Compound, Symmetry, System, Method, Ionisation potential of the most stable crystal face from one-shot GW [eV], Depth of the G0W0 quasiparticle conduction band edge below the vacuum level [eV]
ordered Sn0.5Ge0.5S2, Pban, (010)-oriented surface, band alignment in G0W0 (on r2SCAN's bands), 7.15, 4.66